compound & symmetry & case & theory & remark & result \\
\hline
Ba2Pt4InGe3 & P-4m2 & - & r2SCAN & - & quadrupole coupling size (In) 10.1 MHz; highest NQR line (In) 1.69 MHz \\
lithium metahafnate (Li2HfO3) & C2/c & manganese dopant on a hafnium site & r2SCAN with HSE06 band edges & further charges may be stable & transition level above valence band (0/-1) 3.28 eV; transition level below conduction band (0/-1) 2.74 eV \\
lithium metaarsenate (LiAsO3) & C2/c & at 300 K & r2SCAN & - & heat capacity weighted anharmonic linewidth percent of frequency 5.7 \\
BaLa2PdO5 & P4/mbm & p-type transport & HSE06 with spin–orbit coupling & The holes are so heavy that they may hop rather than move in bands, which the calculation assumes & highest power factor over relaxation time (300 K) 24 ×10¹⁰ W/(m K² s); highest power factor over relaxation time (600 K) 29 ×10¹⁰ W/(m K² s); highest power factor over relaxation time (900 K) 28 ×10¹⁰ W/(m K² s) \\
Pt(SO4)2 & C2/m & - & r2SCAN+rVV10 & - & vibrational entropy (50 K) 20 J/(mol K) \\
LaZrPt & P4/nmm & - & r2SCAN & - & field gradient Vzz (La) -1.77 ×10²¹ V/m²; quadrupole coupling size (La) 8.83 MHz; highest NQR line (La) 1.89 MHz \\
Ca2Ir2ZnAl & Ibam & - & r2SCAN & - & field gradient Vzz (Ir) 3.11 ×10²¹ V/m²; field gradient's asymmetry (Ir) 0.82 \\
diantimony tritelluride (Sb2Te3) & P-3m1 & - & r2SCAN with spin–orbit coupling & The undoped crystal's own electrons and holes change the coefficient by 10 μV/K or more up to 10¹⁸ per cm³ at 300 K, up to 10¹⁹ at 600 K and up to 10²⁰ at 900 K, and the second set's often at heavier doping and lower temperature too. Those values hang on the gap, and on giving electrons and holes the same relaxation time. r2SCAN usually makes a gap too narrow. HSE06 gives these bands a gap of 0.16 eV & undoped Seebeck coefficient with scattering by density of states (300 K) 50 μV/K; undoped Seebeck coefficient with scattering by density of states (600 K) 23 μV/K; undoped Seebeck coefficient with scattering by density of states (900 K) 1 μV/K \\
anatase titanium(IV) oxide & - & bromine dopant on an oxygen site, in the growth that favours it most & r2SCAN with HSE06 band edges & further charges may be stable & formation energy with Fermi level at valence band top (charge +1) -0.74 eV \\
SrGd2F8 & C2/m & - & r2SCAN with spin–orbit coupling & - & orbital moments (spins along [−0.11 0 1], Gd) 0.014 μB; orbital moments (spins along b, Gd) 0.014 μB \\
Ag2SnTe2Se & Cmc2_1 & - & r2SCAN+rVV10 & - & rms displacement along one axis at 0 K (Ag) 0.057 Å; rms displacement along one axis at 0 K (Sn) 0.043 Å; rms displacement along one axis at 0 K (Te) 0.046 Å; rms displacement along one axis at 0 K (Se) 0.048 Å \\
V3AsTe3 & P6_3/m & - & r2SCAN with spin–orbit coupling & - & magnetic anisotropy constant -0.29 MJ/m³; magnetic anisotropy energy -0.10 meV per magnetic atom \\